* diamond cubic silicon (Fd-3m, no. 227), nearest-neighbor O<sub>i</sub>–As<sub>Si</sub> pair, charge +1, Cs symmetry, local vibrational mode: the highest of 2, an asymmetric Si-O-Si stretch: DFT (r2SCAN) ν<sub>harm</sub> 1143 1/cm, harmonic wavenumber for a supercell of 64 lattice sites with single-k-point sampling 1137 1/cm, harmonic vibrational frequency with ¹⁸O substituted for ¹⁶O at the defect O atom 1091 1/cm
* a-SiO<sub>2</sub> (4.1 OH/nm²), butanal adsorbed, 1.45 nm² cell: transition-state theory on ωB97M-V//r²SCAN+rVV10 (remark: not checked against measurements; one patch of a glass that a learned potential made; the slab has a lower form) Arrhenius E<sub>a</sub> for molecular desorption at 250 °C 1.08 eV, log10[k<sub>des</sub>,mol (s⁻¹)] at 150 °C 5.1, log10[k<sub>des</sub>,mol (s⁻¹)] at 250 °C 7.6, log10[k<sub>des</sub>,mol (s⁻¹)] at 350 °C 9.2, log10[k<sub>des</sub>,mol (s⁻¹)] at 450 °C 10.4